formula; symmetry; method; gap slope with pressure [meV/GPa]; computed gap slope with log volume [eV]; computed least direct gap slope with log volume [eV]; log moment slope with log volume; hydrostatic bulk modulus [GPa]
K4EuP2S8; Ibam; r2SCAN+rVV10; -28.1; 0.72; 0.71; 0.00; 25.7